With PBEsol, we obtain for neutral F_i in Ca2CrPO7 [Cm, No. 8] (33-atom supercell, referenced to the pure elements) a defect formation enthalpy ΔH_f of -2.50 eV.

With PET-OMat-S+D3(BJ) (machine-learned potential), we obtain for neutral V_P (site 1 of 2) in Al4NP3 [Amm2, No. 38] (32-atom supercell, referenced to the pure elements) a defect formation enthalpy ΔH_f of 2.56 eV.

Calculations on Sb_Ge (next to 1 S) in SnGe3S2Te2 [Pm, No. 6] (1 in every 12 substituted) with HSE06 yield a calculated energy of the lowest unoccupied state relative to the highest occupied state of 0.000 eV.

With r2SCAN, we obtain for the (110) surface of WSnS3Te [Imm2, No. 44] (slab thickness = 10.5 Å) a density of electronic states g(E) within roughly 0.2 eV on either side of the Fermi level of 0.188 states/eV per atom.

With PBEsol, we obtain for TaIrCu2Ni2 [Imm2, No. 44] a V/N of 12.1 Å³ per atom.

Calculations on a neutral V vacancy in VRu2Zn [Fm-3m] (32-atom cell, from the pure elements) with r2SCAN+SOC yield a defect formation enthalpy ΔH_f of 4.38 eV.

With PET-OMat-S (machine-learned potential), we obtain for the (110) surface of V3CoNi2 [P4/mmm, No. 123] (slab thickness = 7.1 Å) a surface energy of 2.70 J m-2.

With MS-B86bl, we obtain for Sb6S4Te5 [C2/m, No. 12] a harmonic mean of the directional hole effective masses of 0.590 m₀.

With HSE12s, we obtain for ZrFeNiSi2 [I-4m2, No. 119] a density of electronic states g(E) within roughly 0.4 eV on either side of the Fermi level of 0.298 states/eV per atom.

With HSE06, we obtain for Ba3YHf2O9 [P-3m1, No. 164] (remark: doubtful: a missing or small moment may come from starting with too little spin, or none) a density of electronic states g(E) within roughly 0.4 eV on either side of the Fermi level of 0.519 states/eV per atom.

With HSE06, we obtain for the (100) surface of Ni6SiS2 [I4mm, No. 107] (slab thickness = 5.2 Å) a work function Φ of 4.89 eV.

With HSEsol, we obtain for a (100)-oriented film of VTaC2 (thickness ≈ 13 Å) a calculated energy gap of 0.00 eV.

Calculations on TiCo5 [Cmmm] with r2SCAN (remark: doubtful) yield an E_f of -0.12 eV/atom.

Calculations on neutral V_Pb (site 2 of 4) in Pb4Sn2Se5Te [P3m1, No. 156] (36-atom supercell, referenced to the pure elements) with HSE06 (remark: doubtful: it includes the strain energy of another functional's geometry) yield a defect formation enthalpy ΔH_f of 1.85 eV.

Calculations on Ga3Al3B2P8 [R3m] with r2SCAN yield a unit-cell edge length a of 3.712 Å and a cell length c of 73.40 Å.

Calculations on neutral V_In (site 3 of 4) in In4Ga3AlAs8 [Pm, No. 6] (32-atom supercell, referenced to the pure elements) with r2SCAN (remark: doubtful) yield a defect formation enthalpy ΔH_f of 3.80 eV.